{"formula": "Sc3ZrN4", "sg": "Cmmm", "case": "(201) surface, ending in Sc3ZrN4 over Sc3ZrN4", "xc": "r2SCAN", "outer atoms move out from slab middle (N) [Å]": -0.03, "outer atoms move out from slab middle (Sc) [Å]": -0.08, "outer atoms move out from slab middle (Zr) [Å]": -0.09}
{"formula": "(011)-oriented CuC5N2H5I surface", "sg": "P-1, triclinic", "case": "terminated by H over H and H", "xc": "r²SCAN+rVV10", "outer atoms move out from slab middle (H) [Å]": -0.08}
{"formula": "(10-11)-oriented BaLaPt2Zn2 surface", "sg": "P-3m1, trigonal", "case": "terminated by half a plane of Ba over Zn", "xc": "r2SCAN", "outer atoms move out from slab middle (Ba) [Å]": -0.17}
{"formula": "(100)-oriented Rb2ZnH4 surface", "sg": "Pnma, orthorhombic", "case": "terminated by Rb over H", "xc": "r2SCAN", "outer atoms move out from slab middle (Rb) [Å]": -0.10}
{"formula": "Li2CuW2O8", "sg": "P-1", "case": "(101) surface, ending in O over Li", "xc": "r2SCAN", "outer atoms move out from slab middle (O) [Å]": -0.06}
{"formula": "(101)-oriented Sr5Ag2Zn surface", "sg": "I4/mcm, tetragonal", "case": "terminated by half a plane of Sr over Sr and Ag", "xc": "r2SCAN", "outer atoms move out from slab middle (Sr) [Å]": -0.06}
{"formula": "(010)-oriented Sr4CoHfO8 surface", "sg": "Cmmm, orthorhombic", "case": "terminated by O over O and 2 Sr", "xc": "r²SCAN+U", "outer atoms move out from slab middle (O) [Å]": 0.00}
{"formula": "Pt2ZnAl2", "sg": "P-3m1", "case": "(0001) surface, ending in Al over Pt", "xc": "r2SCAN", "outer atoms move out from slab middle (Al) [Å]": -0.13}